{"compound": "cubic GeTe (100) on a cubic AlAs (110) substrate", "method": "r2SCAN+rVV10 with HSE06 band edges", "valence band offset (GeTe relative to AlAs) [eV]": 0.545, "conduction band offset (GeTe relative to AlAs) [eV]": -1.15}